low-density a-InGaZnO4 (ρ = 5.24 g/cm³), Zn atom (bonded to 4 O at 1.86 to 2.37 Å), defect-free, quenched sample 6; r2SCAN with semicore states (remark: such values missed their lab check; a learned potential made the glass); ⁶⁷Zn quadrupole coupling constant (C_Q) 37.5 MHz